According to PBEsol ΔSCF on r²SCAN+rVV10 geometries, a surface Pd atom (bonded to 9 Pd, and to C of the adsorbate; 0.2 Å above the adsorbate-free surface's top heavy atom; one of 2 alike) beside reacted AlEt3 (split into C2H5Al (on Pd) and 2 × C2H5 (on Pd)) on bare Pd(111) (coverage 0.95 per nm²) (remark: its lab check passed, but had no case like this; other products may be lower) has a Pd 3d5/2 binding energy (referenced to the Fermi level, calibrated to one measured line) of 335.78 eV and a XPS chemical shift of Pd 3d5/2 from the substrate component of 0.69 eV.